First-principles data

At the r2SCAN+rVV10 level, Ba2Zn (I4/mmm) shows a field gradient Vzz (Ba) of 1.00 ×10²¹ V/m², a field gradient's asymmetry (Ba) of 0.00, a quadrupole coupling size (Ba) of 5.72 MHz, a highest NQR line (Ba) of 2.86 MHz, a field gradient Vzz (Zn) of 1.00 ×10²¹ V/m² and a field gradient's asymmetry (Zn) of 0.00.
According to r²SCAN, zinc indium gallium sulfide (ZnInGaS4) (I-4) has a field gradient Vzz (S) of -9.70 ×10²¹ V/m², a field gradient's asymmetry (S) of 0.39, a quadrupole coupling size (S) of 16.3 MHz and a highest NQR line (S) of 8.34 MHz.
According to r2SCAN+rVV10, Li2Ba2SbP (P-6m2) has a field gradient Vzz (Ba) of -2.44 ×10²¹ V/m², a field gradient's asymmetry (Ba) of 0.00, a quadrupole coupling size (Ba) of 13.9 MHz, a highest NQR line (Ba) of 6.96 MHz, a field gradient Vzz (Sb) of 5.33 ×10²¹ V/m² and a field gradient's asymmetry (Sb) of 0.00.
According to r²SCAN, strontium nickel gallium germanide (SrNiGaGe2) (I-4m2) has a field gradient Vzz (Sr) of 0.31 ×10²¹ V/m², a field gradient's asymmetry (Sr) of 0.00, a quadrupole coupling size (Sr) of 2.32 MHz, a highest NQR line (Sr) of 0.387 MHz, a field gradient Vzz (Ni) of 0.02 ×10²¹ V/m² and a field gradient Vzz (Ga) of -3.51 ×10²¹ V/m².
At the r²SCAN level, intermetallic Ti2TcGa (P4/mmm) shows a field gradient Vzz (Ti) of -1.27 ×10²¹ V/m², a field gradient's asymmetry (Ti) of 0.00, a quadrupole coupling size (Ti) of 7.61 MHz, a highest NQR line (Ti) of 1.63 MHz, a field gradient Vzz (Tc) of 6.50 ×10²¹ V/m² and a field gradient's asymmetry (Tc) of 0.00.
At the r²SCAN level, NH4BPO4F (P2_13) shows a field gradient Vzz (N) of 0.183 ×10²¹ V/m², a field gradient's asymmetry (N) of 0.00, a quadrupole coupling size (N) of 0.091 MHz, a highest NQR line (N) of 0.068 MHz, a field gradient Vzz (B) of 0.146 ×10²¹ V/m² and a field gradient's asymmetry (B) of 0.00.
According to r2SCAN+rVV10, FrLa2CuS4 (Cmcm) has a field gradient Vzz (Fr) of -13.2 ×10²¹ V/m², a field gradient's asymmetry (Fr) of 0.83, a field gradient Vzz (La) of 1.73 ×10²¹ V/m², a field gradient's asymmetry (La) of 0.10, a quadrupole coupling size (La) of 8.63 MHz and a highest NQR line (La) of 1.85 MHz.
At the r²SCAN level, intermetallic ZrAgZn14 (Amm2) shows a field gradient Vzz (Zr) of 2.37 ×10²¹ V/m², a field gradient's asymmetry (Zr) of 0.10, a quadrupole coupling size (Zr) of 10.1 MHz, a highest NQR line (Zr) of 3.02 MHz, a field gradient Vzz (Ag) of -6.66 ×10²¹ V/m² and a field gradient's asymmetry (Ag) of 0.04.
At the r2SCAN+rVV10 level, thallium actinium telluride (TlAcTe2) (R-3m) shows a field gradient Vzz (Tl) of -1.39 ×10²¹ V/m², a field gradient's asymmetry (Tl) of 0.00, a field gradient Vzz (Ac) of 3.15 ×10²¹ V/m², a field gradient's asymmetry (Ac) of 0.00, a field gradient Vzz (Te) of 2.21 ×10²¹ V/m² and a field gradient's asymmetry (Te) of 0.00.
At the r2SCAN+rVV10 level, LiUI4Br2 (C2/m) shows a field gradient Vzz (Li) of -0.034 ×10²¹ V/m², a field gradient's asymmetry (Li) of 0.31, a quadrupole coupling size (Li) of 0.033 MHz, a highest NQR line (Li) of 0.017 MHz, a field gradient Vzz (I) of 16.1 ×10²¹ V/m² and a field gradient's asymmetry (I) of 0.70.
According to r2SCAN+rVV10, Cs6MoP4 (P63mc) has a field gradient Vzz (Mo) of 1.20 ×10²¹ V/m², a field gradient's asymmetry (Mo) of 0.00, a quadrupole coupling size (Mo) of 0.638 MHz and a highest NQR line (Mo) of 0.192 MHz.
At the r²SCAN level, Cr3Mn (P4/mmm) shows a field gradient Vzz (Mn) of -0.09 ×10²¹ V/m², a field gradient's asymmetry (Mn) of 0.00, a quadrupole coupling size (Mn) of 0.755 MHz and a highest NQR line (Mn) of 0.227 MHz.
At the r²SCAN level, calcium palladium germanide (Ca3Pd4Ge4) (I-43m) shows a field gradient Vzz (Ca) of -4.90 ×10²¹ V/m², a field gradient's asymmetry (Ca) of 0.00, a quadrupole coupling size (Ca) of 4.84 MHz, a highest NQR line (Ca) of 1.04 MHz, a field gradient Vzz (Pd) of 0.12 ×10²¹ V/m² and a field gradient's asymmetry (Pd) of 0.00.
According to r²SCAN, LiSi2BO6 (Ibam) has a field gradient Vzz (Li) of -0.168 ×10²¹ V/m², a field gradient's asymmetry (Li) of 0.25, a quadrupole coupling size (Li) of 0.163 MHz, a highest NQR line (Li) of 0.082 MHz, a field gradient Vzz (Si) of 1.02 ×10²¹ V/m² and a field gradient's asymmetry (Si) of 0.32.
According to r²SCAN, manganese indium chromium sulfide (MnInCrS4) (Imma) has a field gradient Vzz (Mn) of 1.13 ×10²¹ V/m², a field gradient's asymmetry (Mn) of 0.28, a quadrupole coupling size (Mn) of 9.02 MHz, a highest NQR line (Mn) of 2.66 MHz, a field gradient Vzz (In) of 2.68 ×10²¹ V/m² and a field gradient's asymmetry (In) of 0.59.
At the r2SCAN+rVV10 level, Ba3GeAs4 (Pnma) shows a field gradient Vzz (Ge) of -5.96 ×10²¹ V/m², a field gradient's asymmetry (Ge) of 0.86, a quadrupole coupling size (Ge) of 28.2 MHz and a highest NQR line (Ge) of 4.41 MHz.